1. α-cristobalite SiO2(101) at a single-silanol coverage of 4.9 groups/nm², etch step (*O)3SiF + HF(g) → (*O)2SiF2 + *OH (HF breaking the Si-O back bond; biaxially strained by -4%), lateral cell size: 1.50 nm²: HSE06-D3(BJ)//r2SCAN+rVV10 with a CCSD(T) cluster correction (remark: r2SCAN+rVV10 missed its lab check on barriers) activation energy from the adsorbed state 1.85 eV, barrier height relative to the separated reactants 1.22 eV, backward barrier 0.91 eV
2. clean Ge(100)-p(2×2) with buckled dimers, etch step (*Ge)2(*GeI)GeI → the surface without it + GeI2(g) (GeI2 leaving, with its neighbour's I; once the site has reacted with 1 I2), in-plane supercell area: 1.28 nm2: rev-vdW-DF2//r2SCAN+rVV10 (remark: r2SCAN+rVV10 missed its lab check on barriers; a structure isn't fully relaxed; for the first to leave a perfect terrace; the products lie above the transition state; the saddle covers only part of the step) barrier height 1.31 eV